r²SCAN-D4//PBE0-D3(BJ) run on gas-phase reaction SiH3(tBu) → SiH4 + Me2C=CH2 (remark: not checked against measurements) finished: ΔrH(298 K) = 98.7 kJ mol⁻¹
ωB97M(2)//PBE0-D3(BJ) run on gas-phase reaction VOCl3 + HF → VOFCl2 + HCl (remark: not checked against measurements) finished: ΔrH(298 K) = -1.7 kJ mol⁻¹
CCSD(T)//PBE0-D3(BJ) run on gas-phase reaction ZrCl3(NHiPr) → ZrCl3(NH2) + propene (remark: not checked against measurements) finished: ΔrH(298 K) = 79.9 kJ mol⁻¹
CCSD(T)//ωB97X-D3(BJ) run on homogeneous gas reaction in which WOCl4 and SiH(CH3)3 swap ligands to yield WH(O)Cl3 and SiCl(CH3)3 (remark: not checked against measurements) finished: reaction enthalpy ΔHr (298 K) = -37.1 kJ mol⁻¹
CCSD(T)//PBE0-D3(BJ) run on the gas-phase reaction BCl3 + NH3 → BCl2(NH2) + HCl (remark: not checked against measurements) finished: ΔrH(298 K) = -52.9 kJ mol⁻¹
PBE0-D3(BJ)//ωB97X-D3(BJ) run on gas-phase protolysis MoH2Cp2 + HCl → MoHCp2Cl + H2 (remark: the same calculation in ωB97M-V missed its lab check on transition metals' reaction enthalpies) finished: reaction enthalpy ΔHr (298 K) = -46.6 kJ mol⁻¹
PW6B95-D3(BJ)//ωB97X-D3(BJ) run on the gas-phase ligand exchange BF3 + AlCl3 → BClF2 + AlCl2F (remark: not checked against measurements) finished: reaction enthalpy ΔHr (298 K) = 42.8 kJ mol⁻¹
CCSD(T)//ωB97X-D3(BJ) run on reaction of SnCl4 with Si2H6 to form Sn(SiH3)Cl3 and SiH3Cl in the gas phase (remark: not checked against measurements) finished: reaction enthalpy ΔHr (298 K) = -54.1 kJ mol⁻¹
RPBE//PBE0-D3(BJ) run on gas-phase reaction cyclo[CH2CH2CH2CH2CH2CH2] → cyclo[CH2CH2CH2CH2CHCH] + H2 (remark: not checked against measurements) finished: heat of reaction, ΔH, at 298 K = 97.6 kJ mol⁻¹
ωB97M(2)//PBE0-D3(BJ) run on gas-phase reaction Ti(NMe2)4 + H2S → Ti(NMe2)3(SH) + HNMe2 (remark: not checked against measurements) finished: ΔrH(298 K) = -40.0 kJ mol⁻¹
r²SCAN-D4//ωB97X-D3(BJ) run on the gas-phase abstraction SiH4 + O → SiH3 + OH finished: reaction enthalpy ΔHr (298 K) = -67.8 kJ mol⁻¹
CCSD(T)//PBE0-D3(BJ) run on gas-phase reaction SeH(OiPr) → Se + iPrOH (remark: not checked against measurements) finished: ΔrH(298 K) = 89.9 kJ mol⁻¹